θ-Al₂O₃ in C2/m, oxygen–aluminum divacancy (V_O–V_Al), charge +2, spin 3/2, on the Al site with 4 O at a mean 1.77 Å and the O site with 3 Al at a mean 1.83 Å, about Cs symmetry, nucleus: Al with 4 O at 1.76 to 1.79 Å, 5.98 Å from the atom with the most spin, mean of 2 alike by PBEsol on HSE06 geometries (remark: the ground state is unsure; the isotropic part lacks core polarization) → isotropic ²⁷Al HFCC -3.94 MHz, ²⁷Al dipolar hyperfine coupling b (A∥ = a_iso + 2b) 0.32 MHz
AlN, oxygen incorporated on the nitrogen sublattice, charge 0, spin 1/2, about Cs symmetry, nucleus: Al with 3 N at 1.86 to 1.87 Å and 1 O at 1.87 Å, 3.2 Å from the atom with the most spin by r2SCAN on HSE06 geometries (remark: this charge is never the stable one; the isotropic part lacks core polarization) → isotropic ²⁷Al HFCC 19.1 MHz, ²⁷Al dipolar hyperfine coupling b (A∥ = a_iso + 2b) 1.41 MHz